Simulation summary

| compound | space group | case | expt. | method | remark | result |
|---|---|---|---|---|---|---|
| SnAlAg$_2$Ba | Imm2 | - | - | PBEsol | - | formation energy -0.33 eV per atom |
| SnNi$_6$Ta | P4/mmm | - | - | PBEsol | - | volume 12.2 Å³ per atom |
| HfZnN$_2$ | I$\bar{4}$2d | - | - | AM05 | doubtful: it includes the strain energy of another functional's geometry | formation energy -0.89 eV per atom |
| TaInO$_4$ | Cmmm | - | - | PBEsol | - | static dielectric constant 70.3 |
| HfCdGa2 | P4/mmm | - | - | PBEsol | - | density of states within about 0.2 eV of the Fermi level 0.325 states/eV per atom; mean Fermi velocity 7.667 10⁵ m/s; shear modulus (Hill average) 51.57 GPa; Young's modulus (Hill average) 133.1 GPa; elastic constant C11 162.9 GPa; elastic constant C12 81.06 GPa |
| ordered PtGe$_{0.5}$Si$_{0.5}$ | Pmn2$_1$ | with the lattice vectors of Ni$_2$GeSi | - | r²SCAN | - | phonon-limited resistivity at 300 K 12.7 μΩ cm |
| delta-Pd2Al3 | P-3m1 | - | - | EAM (force field) | without LO-TO splitting | highest zone-center phonon 292 cm⁻¹ |
| MgO | - | uniaxial strain ε = +1% along [111] | unstrained MgO (rock-salt, Fm-3m): band gap 7.8 eV (approximate) | LC-ωPBE | - | theoretical band gap 12.20 eV |
| CdLiNaO$_2$ | P3m1 | (11$\bar{2}$0) in-plane biaxial strain of +1.5% | - | PBEsol | doubtful | static dielectric constant 11.4 |
| KRhSe2 | R3m | - | - | r²SCAN | - | electron effective mass 0.36 electron masses |
| ordered Mg$_{0.5}$Zn$_{0.5}$S$_{0.5}$Se$_{0.5}$ | P6$_3$mc | - | - | HSE06 | - | theoretical band gap 3.10 eV |
| InCa$_3$O | Pm$\bar{3}$m | - | - | LDA | - | density of states within about 0.4 eV of the Fermi level 0.563 states/eV per atom |
| FeSi | Pm$\bar{3}$m | (111) in-plane biaxial strain of +2% | unstrained FeSi (B20, P213): band gap 0.05 eV (at low temperature, approximate) | N12-SX | - | theoretical band gap 0.00 eV |
| InTi$_2$ | Cmcm | (001) in-plane biaxial strain of -2.25% | - | r2SCAN+SOC | - | density of states within about 0.2 eV of the Fermi level 0.794 states/eV per atom; energy relative to the unstrained cell 15.72 meV/atom; mean in-plane stress, positive in tension -6.493 GPa |
| LuHf3Pd4 | Cm | - | - | HSE06 | - | theoretical band gap 0.00 eV |
| Sc$_2$AsPO$_6$ | R3m | - | - | PBEsol | without LO-TO splitting | highest zone-center phonon 830 cm⁻¹ |